SiOCH model surface of methylated a-SiO2 (2.8 Si-CH3/nm², 1.4 OH/nm²), reaction O-H* + HfCl4 → O-HfCl3* + HCl at a full inhibitor layer of (dimethylamino)trimethylsilane (bound by SiMe3(NMe2) + H* → SiC3H9* + C2H7N; 0.7 per nm²), supercell area 1.45 nm², p_gas = 10 Pa by transition-state theory on r²SCAN+rVV10 (remark: not checked against measurements; one patch of a glass that a learned potential made; the slab may have a lower form; with estimated vibrations) -> Arrhenius activation energy of the reaction from the adsorbed state (250 °C) 0.55 eV, log10 of the prefactor of the reaction from the adsorbed state in s⁻¹ (250 °C) 12.7, log10 of the rate constant of the reaction from the adsorbed state in s⁻¹ (250 °C) 7.4, log10 of the reverse rate constant in s⁻¹ (250 °C) 9.6, Arrhenius activation energy of desorption of the gaseous product (250 °C) 0.26 eV, log10 of the prefactor of desorption of the gaseous product in s⁻¹ (250 °C) 14.0
polar orthorhombic (Pca21) HfO2 with Al on 6.25% of the cation sites and Ta on 6.25% of the cation sites, stress-free, one quasi-random Hf28Al2Ta2O64 cell by DFT-r2SCAN (remark: not checked against measurements) -> calculated band gap (counting any defect levels) 4.28 eV
cubic boron nitride, B vacancy, charge state -3, free-carrier scattering neglected, defect concentration 1 × 10²⁰ cm⁻³, T = 300 K, RTA by HSE06 (partly with r²SCAN force constants) + T-matrix and Boltzmann transport (remark: the same calculation in r2SCAN missed its lab check on dopants that give free carriers; the defect's scattering is probably a little low; a lower structure may have been missed; this charge state may not be the stable one) -> phonon frequency (below which 50% of the heat is carried) 7.2 THz, phonon mean free path (below which 50% of the heat is carried) 460 nm
non-crystalline Al2O3 with 7.2 surface OH groups per square nanometer, reaction BuNH2* → BuNH2 at a full inhibitor layer of butylamine (bound by BuNH2 + OH* → C4H10N* + H2O; 3.6 per nm²), supercell area of 1.11 nm² by r²SCAN+rVV10 (remark: this method missed its lab check on layers' densities and losses; one patch of a glass that a learned potential made; the gaseous product is hardly bound there; the slab has a lower form) -> reaction energy (to the adsorbed products) 1.01 eV
BaPdSn3 (space group I4mm), crystal structure from r2SCAN by r²SCAN with spin–orbit coupling + Boltzmann transport with a constant mean free path (remark: the same calculation in r2SCAN missed its lab check) -> apparent carrier density from the size of the mean Hall coefficient at 295 K 12.4 ×10²² cm⁻³, Hall mobility at 295 K per nm of mean free path 0.245 cm²/(V s)
single F-for-Ni substitution (site depth 3.8 Å) in Ni-terminated δ-Ni2Si(100), lattice parameters b < a < c, F moves off the lattice site on relaxation by rev-vdW-DF2 (remark: this method missed its lab check on pure metals; the clean slab may be magnetic) -> substitution energy (F taken from gaseous HF minus ½ H2, Ni returned to ferromagnetic solid Ni) 2.61 eV
amorphous InGaZnO4 (a-InGaZnO4), O atom (bonded to 2 In and 1 Zn; to 2 In and 2 Zn without the defect; 3.44 Å from the defect) at interstitial H (charge -1; as H on metal; nearest metals Ga at 1.6 Å, Zn at 1.8 Å, Zn at 2.9 Å, Zn at 3.2 Å and Zn at 3.3 Å) by DFT-r2SCAN (remark: such values missed their lab check; a learned potential made the glass; the structure isn't a minimum in HSE06; usually not the lowest form at this charge) -> quadrupole coupling C_Q of ¹⁷O 3.21 MHz, field-gradient asymmetry η 0.47
dissociation of adsorbed SiHF2 into adsorbed SiHF and F on Mo(110) by r²SCAN+rVV10//rev-vdW-DF2 (remark: the same calculation in rev-vdW-DF2 missed its lab check) -> activation barrier from the adsorbed reactant 0.52 eV
tetragonal SrTiO3 (space group I4/mcm), vacancy of O next to a vacancy of Ti, charge -1, spin 1/2, on the O site with 4 Sr and 2 Ti at a mean 2.49 Å, about C1 symmetry, nucleus: Sr with 12 O at 2.64 to 3.02 Å, 3.02 Å from the atom with the most spin by PBEsol on HSE06 geometries (remark: this charge is never the stable one; some of the distortion may be the host's own; the isotropic part lacks core polarization) -> isotropic ⁸⁷Sr hyperfine coupling a 0.76 MHz, axial ⁸⁷Sr hyperfine coupling b (A∥ = a + 2b) -0.17 MHz
Al in place of Hf at the 180° domain wall on (010) in polar orthorhombic (Pca21) Hf0.5Zr0.5O2, with the tetragonal pattern kept and the polar layers in register, cations ordered in planes that alternate along c, at +1% biaxial strain across the polar axis, charge -1, defect at (0, 0, 0) of the non-polar parent's cell, one defect per 53 Å² of wall by PBEsol on r²SCAN+rVV10 geometries (remark: not checked against measurements; uncorrected for its images' field, which can attract the wall) -> size of its energy difference between the two domains 0.000 eV
regular Si-O bond near the interface of HfO2/SiO2 on Si0.75Ge0.25(001) strained to Si, 0.5 Å into the amorphous SiO2 from interface 1, the upper (001) face of Si0.75Ge0.25 against SiO2, total charge 0, reaction: Si-O + H2 → Si-H + H-O by RPBE + transition-state theory with a kT/h prefactor (remark: one path at one site in one model; may include a change elsewhere in the stack; the reactants have a lower arrangement; not checked against measurements) -> log10 of the zero-point-corrected forward rate per second (at 125 °C) -12.7, log10 of the zero-point-corrected forward rate per second (at 400 °C) -2.0
the reaction Mo(NH)(CO)3* → MoN(CO)3* + H* on Mo/N-terminated β-Mo2N(001) by RPBE//rev-vdW-DF2 -> activation barrier from the adsorbed reactant 1.57 eV
splitting of surface-bound SiHI2 into surface-bound SiHI and one iodine adatom on the molybdenum/silicon-terminated (110) face of tetragonal MoSi2 by harmonic transition-state theory on rev-vdW-DF2 (remark: this method missed its lab check on barriers) -> log10 of the forward rate constant in s⁻¹ (200 °C) 10.5, log10 of the forward rate constant in s⁻¹ (300 °C) 11.0, log10 of the forward rate constant in s⁻¹ (400 °C) 11.2, log10 of the backward rate constant in s⁻¹ (300 °C, per site at unit coverages) 11.8
gaseous Ti(O)H, name: hydridooxotitanium by ωB97X-D3(BJ) -> Ti-O distance 1.607 Å, Ti-H distance 1.805 Å, H-Ti-O angle 124 degrees
the first intermediate in the aqueous oxidation of the Si-Si bond of SiH2(OH)-SiH3 (a cluster model of silicon) by H2O2, 3 further explicit waters, etchant at 1 mol/L, multistep oxidation; at this point: adduct by ωB97M-V/SMD//B3LYP-D4 -> Si-Si Wiberg bond order (bond to the leaving group) 0.92, intrinsic atomic orbital charge on the central Si 0.90 e, intrinsic atomic orbital charge on the leaving Si 0.30 e
F occupying the oxygen site in amorphous 3:1:2 In-Ga-Zn oxide by DFT-HSE06 (remark: a learned potential made the glass; not checked against measurements; some sites trap no further electrons; some of its traps are shallow in r2SCAN, and may ionise in a larger cell) -> standard deviation over sites of the transition level (+1/-1) 0.32 eV